{"formula": "NH3(ad) on a Mo(110) slab preloaded with 1.7 acac ligands per nm²", "case": "1.75 nm² cell, acac: acetylacetonate", "xc": "r2SCAN+rVV10//rev-vdW-DF2", "remark": "the same calculation in rev-vdW-DF2 missed its lab check on clean surfaces; the search may have missed a lower arrangement of the layer; the clean surface's cell may differ in width", "change in adsorption energy relative to the clean surface (positive = weaker binding) [eV]": 0.09}
{"formula": "NH3(ad) on a Ru(10-15) slab preloaded with 1.8 acac ligands per nm²", "case": "1.69 nm² cell, acac: acetylacetonate", "xc": "rev-vdW-DF2", "remark": "this method missed its lab check on clean surfaces; the clean surface's cell may differ in width", "change in adsorption energy relative to the clean surface (positive = weaker binding) [eV]": -0.34}